When an O vacancy (charge +2; 0.9 Å into the amorphous HfO2 from the SiO2/HfO2 interface nearest the channel's upper face; nearest its centre are Hf at 2.1 Å, O at 2.1 Å and O at 2.1 Å) in a stack of Si(110)/SiO2/HfO2 stack is calculated with PBEsol on HSE06 geometries (remark: atoms' shifts narrowly missed their lab check; one small model of the interface; includes a wider rearrangement of the stack), the initial-state Hf 4f binding-energy shift caused by the defect (one atom 2.1 Å from the defect's centre) is 0.97 eV, the initial-state O 1s binding-energy shift caused by the defect (one atom 2.1 Å from the defect's centre, the lower in value of 2 sorts there) is 0.09 eV, the initial-state O 1s binding-energy shift caused by the defect (one atom 2.1 Å from the defect's centre, the higher in value of 2 sorts there) is 0.67 eV, the initial-state O 1s binding-energy shift caused by the defect (one atom 2.3 Å from the defect's centre) is 1.45 eV, the initial-state Hf 4f binding-energy shift caused by the defect (one atom 2.3 Å from the defect's centre) is -0.15 eV and the initial-state O 1s binding-energy shift caused by the defect (one atom 2.5 Å from the defect's centre) is 0.48 eV.